{"compound": "rutile-phase TiO2 containing 1 Ba in place of Ti and 1 vacant O site per 16 formula units", "system": "most stable arrangement identified, P1 cell fully relaxed at 0 GPa", "method": "HSE06 on r2SCAN+rVV10 geometries", "remark": "not checked against measurements; the rutile cell is partly reconstructed; the rutile cell can't hold a distortion that may lower it", "theoretical bandgap energy [eV]": 3.76}
{"compound": "F_O in amorphous In-Ga-Zn-O (In:Ga:Zn = 1:3:2)", "system": "at an O site with original bond lengths of 1.86, 1.87 and 2.19 Å (Ga–O) and 2.30 Å (In–O)", "method": "DFT-r2SCAN", "remark": "a learned potential made the glass; not checked against measurements; one site in one model", "energy of the oxygen vacancy filling reaction with half a molecule of F2 (defect charge 0 unfilled and +1 filled, Fermi level at the conduction band minimum, negative if favoured) [eV]": -4.31, "energy of the oxygen vacancy filling reaction with half a molecule of F2 (defect charge +2 unfilled and +1 filled, Fermi level at the conduction band minimum, negative if favoured) [eV]": -4.34}
{"compound": "a-HfO2 (6.7 OH/nm²)", "system": "surface Hf atom (bonded to 6 O, and to F of the adsorbate; 3.1 Å below the adsorbate-free surface's top heavy atom) beside reacted XeF2 (split into Xe (with no bond to the surface) and 2 × F (on Hf)), adsorbed at a surface density of 0.84 × 10¹⁴ per cm²", "method": "HSE06 ΔSCF on r2SCAN+rVV10 geometries", "remark": "its lab check passed, but had no case like this; one small patch, and a learned potential made the glass; its calibration, in a metal, may not carry over; other products may be lower; less sure for a transition metal in a compound", "Hf 4f7/2 XPS binding energy referred to the vacuum level of the surface before adsorption and calibrated to a single measured peak [eV]": 20.69}
{"compound": "InGaZnO4 in a low-density amorphous state at 5.24 g/cm³", "system": "O atom (bonded to 1 In and 2 Ga; 2.97 Å from the defect) at an O vacancy holding two H (charge 0; as two H on metals; the missing O was bonded to 2 Ga and 1 Zn; nearest metals Ga at 1.9 Å, Zn at 2.1 Å, Ga at 2.2 Å, In at 3.4 Å and Ga at 3.7 Å)", "method": "HSE06 on r2SCAN geometries", "remark": "such values missed their lab check; a learned potential made the glass", "C_Q (e²qQ/h) of ¹⁷O [MHz]": 3.20}
{"compound": "one Sb atom on free-standing graphene with a single C vacancy", "system": "at the transition state for passing through", "method": "r2SCAN+rVV10", "d⊥ from the sheet mid-plane [angstrom]": 0.21, "Bader charge of Sb [e]": 1.54, "shortest Sb-C distance [angstrom]": 1.88, "energy penalty for distorting the sheet [eV]": 3.82}
{"compound": "polar orthorhombic (Pca21) ZrO2 with S on 3.12% of the anion sites", "system": "σ = 0, Zr32O62S2 supercell", "method": "r2SCAN+rVV10", "remark": "not checked against measurements", "mean optical dielectric constant": 5.29}
{"compound": "β-Si3N4", "space_group": "P63/m", "system": "interstitial O, charge -2", "method": "HSE06 (partly with r2SCAN force constants) + T-matrix", "remark": "not checked against measurements; the defect's scattering is probably a little low; a weak resonance can come from the cell's size; this method makes the pure crystal's conductivity far too high", "resonance frequency for phonon scattering [THz]": 5.4}
{"compound": "4H-silicon carbide", "space_group": "P6_3mc, hexagonal", "system": "W(Si), 4H, Si(k) site, q = +2, defect concentration 1×10²⁰ cm⁻³, free-carrier scattering neglected", "method": "r2SCAN + T-matrix and Boltzmann transport", "remark": "this method missed its lab check on dopants that give free carriers; the defect's scattering is probably a little low", "mean inverse phonon lifetime at 2 THz from defect-induced force-constant changes alone [ns⁻¹]": 0.18, "mean inverse phonon lifetime at 3 THz from defect-induced force-constant changes alone [ns⁻¹]": 0.90, "mean inverse phonon lifetime at 4 THz from defect-induced force-constant changes alone [ns⁻¹]": 2.9, "mean inverse phonon lifetime at 6 THz from defect-induced force-constant changes alone [ns⁻¹]": 16, "mean inverse phonon lifetime at 8 THz from defect-induced force-constant changes alone [ns⁻¹]": 55, "mean inverse phonon lifetime at 12 THz from defect-induced force-constant changes alone [ns⁻¹]": 45}